1. SiI<sub>2</sub> adsorbed on the Cu (111) facet: RPBE//rev-vdW-DF2 (remark: the same calculation in rev-vdW-DF2 missed its lab check on binding energies; some starts fell apart, so it may be short-lived) adsorption Gibbs free energy ΔG<sub>ads</sub>(T, p) at T = 200 °C and p = 10 Pa, harmonic approximation 0.02 eV, adsorption Gibbs free energy ΔG<sub>ads</sub>(T, p) at T = 300 °C and p = 10 Pa, harmonic approximation 0.29 eV, adsorption Gibbs free energy ΔG<sub>ads</sub>(T, p) at T = 400 °C and p = 10 Pa, harmonic approximation 0.55 eV
2. MoO2(acac)2 adsorbed on Mo(110), acac: acetylacetonate: RPBE//rev-vdW-DF2 (remark: the same calculation in rev-vdW-DF2 missed its lab check on binding energies; some starts fell apart, so it may be short-lived) adsorption Gibbs free energy ΔG<sub>ads</sub>(T, p) at T = 200 °C and p = 10 Pa, harmonic approximation -1.09 eV, adsorption Gibbs free energy ΔG<sub>ads</sub>(T, p) at T = 300 °C and p = 10 Pa, harmonic approximation -0.74 eV, adsorption Gibbs free energy ΔG<sub>ads</sub>(T, p) at T = 400 °C and p = 10 Pa, harmonic approximation -0.38 eV
3. PF3 adsorbed on Ru/Si-terminated CsCl-type RuSi(110): rev-vdW-DF2 (remark: this method missed its lab check on binding energies) adsorption Gibbs free energy ΔG<sub>ads</sub>(T, p) at T = 200 °C and p = 10 Pa, harmonic approximation -0.27 eV, adsorption Gibbs free energy ΔG<sub>ads</sub>(T, p) at T = 300 °C and p = 10 Pa, harmonic approximation -0.02 eV, adsorption Gibbs free energy ΔG<sub>ads</sub>(T, p) at T = 400 °C and p = 10 Pa, harmonic approximation 0.22 eV
4. adsorbed Al(C<sub>2</sub>H<sub>5</sub>)F<sub>2</sub> on Al-terminated Al<sub>3</sub>Ta(110): rev-vdW-DF2 (remark: this method missed its lab check on binding energies) adsorption Gibbs free energy ΔG<sub>ads</sub>(T, p) at T = 200 °C and p = 10 Pa, harmonic approximation -0.77 eV, adsorption Gibbs free energy ΔG<sub>ads</sub>(T, p) at T = 300 °C and p = 10 Pa, harmonic approximation -0.49 eV, adsorption Gibbs free energy ΔG<sub>ads</sub>(T, p) at T = 400 °C and p = 10 Pa, harmonic approximation -0.21 eV
5. atomic I adsorbed on Si-terminated hexagonal MoSi2(10-11): rev-vdW-DF2 (remark: this method missed its lab check on binding energies; the surface itself rearranges) adsorption Gibbs free energy ΔG<sub>ads</sub>(T, p) at T = 200 °C and p = 10 Pa, harmonic approximation -1.68 eV, adsorption Gibbs free energy ΔG<sub>ads</sub>(T, p) at T = 300 °C and p = 10 Pa, harmonic approximation -1.47 eV, adsorption Gibbs free energy ΔG<sub>ads</sub>(T, p) at T = 400 °C and p = 10 Pa, harmonic approximation -1.26 eV
6. SiBr(CH3)3 adsorbed on W(110): r²SCAN+rVV10//rev-vdW-DF2 (remark: the same calculation in rev-vdW-DF2 missed its lab check on binding energies) adsorption Gibbs free energy ΔG<sub>ads</sub>(T, p) at T = 200 °C and p = 10 Pa, harmonic approximation 0.31 eV, adsorption Gibbs free energy ΔG<sub>ads</sub>(T, p) at T = 300 °C and p = 10 Pa, harmonic approximation 0.55 eV, adsorption Gibbs free energy ΔG<sub>ads</sub>(T, p) at T = 400 °C and p = 10 Pa, harmonic approximation 0.78 eV
7. CH<sub>3</sub>CN adsorbed on the Ir (111) facet: rev-vdW-DF2 (remark: this method missed its lab check on binding energies) adsorption Gibbs free energy ΔG<sub>ads</sub>(T, p) at T = 200 °C and p = 10 Pa, harmonic approximation -0.07 eV, adsorption Gibbs free energy ΔG<sub>ads</sub>(T, p) at T = 300 °C and p = 10 Pa, harmonic approximation 0.19 eV, adsorption Gibbs free energy ΔG<sub>ads</sub>(T, p) at T = 400 °C and p = 10 Pa, harmonic approximation 0.44 eV
8. PF<sub>3</sub> adsorbed on the Ru (0001) facet: r²SCAN+rVV10//rev-vdW-DF2 (remark: the same calculation in rev-vdW-DF2 missed its lab check on binding energies) adsorption Gibbs free energy ΔG<sub>ads</sub>(T, p) at T = 200 °C and p = 10 Pa, harmonic approximation -0.97 eV, adsorption Gibbs free energy ΔG<sub>ads</sub>(T, p) at T = 300 °C and p = 10 Pa, harmonic approximation -0.72 eV, adsorption Gibbs free energy ΔG<sub>ads</sub>(T, p) at T = 400 °C and p = 10 Pa, harmonic approximation -0.48 eV